DFT results

According to PET-OMat-S (machine-learned potential), orthorhombic Pd2LiCd5 [Cmmm] has a polycrystalline shear modulus in the Voigt-Reuss-Hill approximation of 20.84 GPa, an isotropic Young's modulus in the Voigt–Reuss–Hill (VRH) scheme of 57.15 GPa, a Poisson's ratio from the Hill-averaged bulk and shear moduli of 0.371, a polycrystalline longitudinal sound velocity of 3.420 km/s, a polycrystalline shear wave velocity of 1.547 km/s and an elastic Debye temperature θD of 195.9 K. According to PET-OMat-S (machine-learned potential), monoclinic In2Ga2N3Sb [Pm] has a polycrystalline shear modulus in the Voigt-Reuss-Hill approximation of 37.84 GPa, an isotropic Young's modulus in the Voigt–Reuss–Hill (VRH) scheme of 99.40 GPa, a Poisson's ratio from the Hill-averaged bulk and shear moduli of 0.314, a polycrystalline longitudinal sound velocity of 4.707 km/s, a polycrystalline shear wave velocity of 2.453 km/s and an elastic Debye temperature θD of 314.2 K.